first intermediate in the aqueous cleavage of the Sn-O bond of Sn(CH3)(OH)2-OSn(OH)2CH3 (a cluster model of a tin-oxo resist) by H2PO4⁻, 3 further explicit waters, etchant at 1 mol/L, a path on which the metal first binds the new group; at this point: with the bond whole and a new group other than water on the metal
functional: ωB97M-V/SMD//B3LYP-D4
WBI of the Sn–O bond to the leaving group: 0.64
q$_{IAO}$(central Sn): 1.83 e
leaving-oxygen IAO charge: -1.01 e

second transition state in the aqueous cleavage of the Sn-O bond of Sn(OH)3-OZn(OH)(H2O)2 (a cluster model of an oxide of In, Ga, Zn or Sn, such as IGZO or ITO) by F⁻, 3 further explicit waters, etchant at 1 mol/L, a path on which the metal first binds the new group; at this point: Sn-O breaks
functional: ωB97M-V/SMD//B3LYP-D4
WBI of the Sn–O bond to the leaving group: 0.07
q$_{IAO}$(central Sn): 1.98 e
leaving-oxygen IAO charge: -1.10 e

intermediate in the aqueous cleavage of the Sn-O bond of Sn(CH3)(OH)2-OSn(OH)2CH3 (a cluster model of a tin-oxo resist) by HCl, 3 further explicit waters, etchant at 1 mol/L, its parts already together, a path on which the metal first binds the new group; at this point: with the bond whole and a new group other than water on the metal
functional: ωB97M-V/SMD//B3LYP-D4
WBI of the Sn–O bond to the leaving group: 0.34
q$_{IAO}$(central Sn): 1.73 e
leaving-oxygen IAO charge: -0.87 e
Sn-Cl Wiberg bond order (new bond): 0.57

the first transition state in the aqueous cleavage of the Sn-O bond of Sn(OH)3-OSn(OH)3 (a cluster model of SnO2) by H3PO4, 3 further explicit waters, etchant at 1 mol/L, a path on which the metal first binds the new group; at this point: Sn-O forms and H transfer
functional: ωB97M-V/SMD//B3LYP-D4
WBI of the Sn–O bond to the leaving group: 0.34
q$_{IAO}$(central Sn): 1.97 e
leaving-oxygen IAO charge: -0.84 e
WBI of the forming Sn–O bond: 0.06

third intermediate in the aqueous cleavage of the Sn-O bond of Sn(OH)3-OSn(OH)3 (a cluster model of SnO2) by oxalic acid, 3 further explicit waters, etchant at 1 mol/L, a path on which the metal first binds the new group; at this point: with the bond whole and a new group other than water on the metal
functional: ωB97M-V/SMD//B3LYP-D4
WBI of the Sn–O bond to the leaving group: 0.38
q$_{IAO}$(central Sn): 1.97 e
leaving-oxygen IAO charge: -0.84 e

second transition state in the aqueous cleavage of the Sn-O bond of Sn(CH3)(OH)2-OSn(OH)2CH3 (a cluster model of a tin-oxo resist) by H2O2 (keeping its O-O bond), 3 further explicit waters, etchant at 1 mol/L, a path on which the metal first binds the new group; at this point: 2 H transfers
functional: ωB97M-V/SMD//B3LYP-D4
WBI of the Sn–O bond to the leaving group: 0.55
q$_{IAO}$(central Sn): 1.83 e
leaving-oxygen IAO charge: -0.95 e

the first transition state in the aqueous cleavage of the Sn-O bond of Sn(OH)3-OSi(OH)3 (a cluster model of a silicate of Sn) by H2O2 (keeping its O-O bond), 3 further explicit waters, etchant at 1 mol/L, a path on which the metal first binds the new group; at this point: Sn-O forms
functional: ωB97M-V/SMD//B3LYP-D4
WBI of the Sn–O bond to the leaving group: 0.54
q$_{IAO}$(central Sn): 1.98 e
leaving-oxygen IAO charge: -1.04 e
WBI of the forming Sn–O bond: 0.05

first intermediate (INT1) of the Sn(OH)$_3$-OSn(OH)$_3$ + HF$_2$⁻ reaction in water (Sn–O bond cleavage, cluster model of SnO$_2$), 3 further explicit waters, etchant at 1 mol/L, a path on which the metal first binds the new group; at this point: with the bond whole and a new group other than water on the metal
functional: ωB97M-V/SMD//B3LYP-D4
WBI of the Sn–O bond to the leaving group: 0.46
q$_{IAO}$(central Sn): 1.99 e
leaving-oxygen IAO charge: -0.88 e
Sn-F Wiberg bond order (new bond): 0.46

second transition state in the aqueous cleavage of the Sn-O bond of Sn(OH)3-OSi(OH)3 (a cluster model of a silicate of Sn) by H3PO4, 3 further explicit waters, etchant at 1 mol/L, a path on which the metal first binds the new group; at this point: 2 H transfers
functional: ωB97M-V/SMD//B3LYP-D4
WBI of the Sn–O bond to the leaving group: 0.37
q$_{IAO}$(central Sn): 1.97 e
leaving-oxygen IAO charge: -0.94 e

transition state in the aqueous cleavage of the Sn-O bond of Sn(OH)3-OSi(OH)3 (a cluster model of a silicate of Sn) by acid hydrolysis with H3O⁺, 3 further explicit waters, etchant at 1 mol/L, hydrolysis; at this point: Sn-O breaks
functional: ωB97M-V/SMD//B3LYP-D4
WBI of the Sn–O bond to the leaving group: 0.06
q$_{IAO}$(central Sn): 2.00 e
leaving-oxygen IAO charge: -0.91 e

second TS of F⁻-induced Sn–O bond scission in aqueous Sn(OH)$_3$-OSn(OH)$_3$ (a molecular model of SnO$_2$), 1 further explicit water, etchant at 1 mol/L, a path on which the metal first binds the new group; at this point: H transfer
functional: ωB97M-V/SMD//B3LYP-D4
WBI of the Sn–O bond to the leaving group: 0.48
q$_{IAO}$(central Sn): 2.01 e
leaving-oxygen IAO charge: -0.96 e

second transition state in the aqueous cleavage of the Sn-O bond of Sn(OH)3-OSn(OH)2CH3 (a cluster model of a tin-oxo resist) by F⁻, 3 further explicit waters, etchant at 1 mol/L, a path on which the metal first binds the new group; at this point: Sn-O breaks
functional: ωB97M-V/SMD//B3LYP-D4
WBI of the Sn–O bond to the leaving group: 0.06
q$_{IAO}$(central Sn): 1.97 e
leaving-oxygen IAO charge: -0.92 e

the second transition state in the aqueous cleavage of the Sn-O bond of Sn(CH3)(OH)2-OSn(OH)2CH3 (a cluster model of a tin-oxo resist) by Cl⁻, 3 further explicit waters, etchant at 1 mol/L, a path on which the metal first binds the new group; at this point: Sn-O breaks
functional: ωB97M-V/SMD//B3LYP-D4
WBI of the Sn–O bond to the leaving group: 0.06
q$_{IAO}$(central Sn): 1.74 e
leaving-oxygen IAO charge: -0.94 e

first transition state in the aqueous cleavage of the Sn-O bond of Sn(OH)3-OIn(OH)2(H2O) (a cluster model of an oxide of In, Ga, Zn or Sn, such as IGZO or ITO) by HF, 3 further explicit waters, etchant at 1 mol/L, a path on which the metal first binds the new group; at this point: Sn-F forms
functional: ωB97M-V/SMD//B3LYP-D4
WBI of the Sn–O bond to the leaving group: 0.44
q$_{IAO}$(central Sn): 1.97 e
leaving-oxygen IAO charge: -0.86 e
WBI of the forming Sn–F bond: 0.05

second transition state in the aqueous cleavage of the Sn-O bond of Sn(OH)3-OSi(OH)3 (a cluster model of a silicate of Sn) by HF2⁻, 3 further explicit waters, etchant at 1 mol/L, a path on which the metal first binds the new group; at this point: Sn-F forms
functional: ωB97M-V/SMD//B3LYP-D4
WBI of the Sn–O bond to the leaving group: 0.61
q$_{IAO}$(central Sn): 2.01 e
leaving-oxygen IAO charge: -1.03 e
WBI of the forming Sn–F bond: 0.07

second transition state in the aqueous cleavage of the Sn-O bond of Sn(CH3)(OH)2-OSn(OH)2CH3 (a cluster model of a tin-oxo resist) by H2PO4⁻, 3 further explicit waters, etchant at 1 mol/L, a path on which the metal first binds the new group; at this point: H transfer
functional: ωB97M-V/SMD//B3LYP-D4
WBI of the Sn–O bond to the leaving group: 0.53
q$_{IAO}$(central Sn): 1.84 e
leaving-oxygen IAO charge: -0.92 e